Computed values

Within r2SCAN, Ge3 Pt1 Sc3 (space group C2/m, monoclinic) is found to have an unscreened free-carrier plasma energy ħω_p of 2.64 eV, a smallest eigenvalue of the unscreened plasma frequency tensor of 2.34 eV, an energy of the lowest plasmon mode of 16.06 eV, a solar absorptivity of the opaque material of 49 %, a fraction of daylight transmitted by a 10-nm-thick film of 29 % and an energy width ΔE of the hyperbolic window of 0.00 eV.